GeHfS2Te2 (space group P-3m1); BEEF-vdW; volume per atom: 26 A^3/atom
cesium indium bromide Cs2InBr5 (space group P4/mmm); HSE06 hybrid DFT (remark: doubtful); hole effective mass (harmonic mean over directions): 1.323 m0